| crystal | symmetry | system | theory | remark | ¹⁷O hyperfine coupling (Axx + Ayy + Azz)/3 [MHz] | ¹⁷O dipolar hyperfine coupling T (A∥ = a_iso + 2T) [MHz] |
|---|---|---|---|---|---|---|
| HfO2 | Pca21 | Ta on Hf's site next to interstitial H, charge -1, spin 1/2, about C1 symmetry, nucleus: O with 3 Hf at 2.08 to 2.45 Å, 1 H at 2.09 Å and 1 Ta at 2.20 Å, 2.2 Å from the atom with the most spin | r2SCAN on HSE06 geometries | the electron may be partly the host's own; in a test radical the isotropic part was over 25% off the all-electron value | -3.94 | -4.31 |